First-principles data

formula & system & method & remark & enthalpy at 298 K relative to the separated reactants [kJ/mol] \\
\hline
reactant complex of the gas-phase oxidative addition RhCp + CH4 → RhH(CH3)Cp & triplet & r²SCAN-D4//ωB97X-D3(BJ) & not checked against measurements & -56.8 \\
reactant complex of the gas-phase reaction CH3C(O)OH + SiH(OSiH3)3 → H2 + Si(OSiH3)3(OC(O)(CH3)) & singlet; second reactant: a molecular model of a hydride; surface modeled: silica & r²SCAN-D4//ωB97X-D3(BJ) & not checked against measurements & -33.2 \\
post-reaction complex of the ligand exchange SnCl$_4$ + AlH$_3$ → SnHCl$_3$ + AlH$_2$Cl in the gas phase & singlet & PBE0-D3(BJ)//ωB97X-D3(BJ) & not checked against measurements & -143.4 \\
the reactant complex of the gas-phase abstraction TaI5 + SiH3 → TaI4 + SiH3I & doublet & PW6B95-D3(BJ)//ωB97X-D3(BJ) & not checked against measurements; strong spin-orbit coupling is left out & -33.2 \\